DFT results

ScBiO₃ in R3̄, at 2 GPa
functional: PBEsol
static dielectric constant: 33.0